DFT results

HF adsorbed on α-quartz SiO2(10-10) with 7.6 vicinal silanols per nm², coverage 0.76 per nm², intact by RPA+rSE@PBEsol//r²SCAN+rVV10 (remark: not checked against measurements) → adsorption energy, negative when adsorption is favourable -0.59 eV